r2SCAN run on TaCoB2 in Pnma, (001) surface, no spin finished: E_vac − EF = 4.81 eV
r2SCAN run on Au3PSe4 in No. 164 finished: density ρ = 5.78 g/cm3, energy above the convex hull of competing phases = 114 meV/atom, cohesive energy = 2.98 eV/atom
r2SCAN run on Ti2AlC MAX phase in No. 194, (10-10) surface plane finished: E_vac − EF = 4.06 eV
r2SCAN+rVV10 run on Al2CS in No. 166 finished: incompressibility = 60 GPa
r2SCAN run on Ba2Sr(AsO4)2 in No. 166 finished: net magnetic moment μ = 0.00 μB/atom
r2SCAN run on BaCeAu4Ge4 in No. 99 (remark: the magnetic order is undecided) finished: largest atomic magnetic moment = 1.05 μ_B, magnetic polarization J = 0.00 T, absolute DOS spin polarization at EF = 0.00 %
r2SCAN+DMFT at 600 K with a fixed double counting, paramagnetic run on Fe6Ge5 in No. 12 finished: DMFT bandgap Eg in the PM phase = 0.0 eV, DMFT instantaneous local magnetic moment = 2.059 μ_B, DMFT local moment m_loc on long timescales = 1.20 μ_B
LDA run on Ti6Ge5 in No. 72 finished: G = 98 GPa, E = 242 GPa